Compound; Symmetry; Method; Bulk elastic modulus [GPa]
Ga4AlBAs6; P3m1, trigonal; PET-OMat-S (machine-learned potential); 67
Co-Ni compound Co7Ni; Fm-3m, cubic; EAM (force field); 177
Mn-Rh-Ni-In compound MnRhNiIn; Pmmm, orthorhombic; SevenNet-0 (machine-learned potential); 143
VMoSi3C5; P3m1, trigonal; PET-MAD-S 1.6 (machine-learned potential); 212
Ni-Ag-Au compound Ni8AgAu; P2/m, monoclinic; SevenNet-0 (machine-learned potential); 150
Y-Hg-Al compound Y3Hg2Al7; R-3m, rhombohedral; PET-MAD-S 1.6 (machine-learned potential); 80
CaPS3; R-3, rhombohedral; PET-OMat-S+D3(BJ) (machine-learned potential); 27
La2TiN2S2; I4/mmm, tetragonal; PET-OMAD-S (machine-learned potential); 90
Ru-Ni-Cu compound Ru3Ni2Cu; P3m1, trigonal; MACE-MPA-0 (machine-learned potential); 223
Mg2SSe; P3m1; SevenNet-l3i5 (machine-learned potential); 50
HgZnSeTe; Pmm2; PBEsol+D3(BJ)+U; 56
Mn-Fe-Zn compound MnFeZn4; Immm, orthorhombic; r²SCAN; 109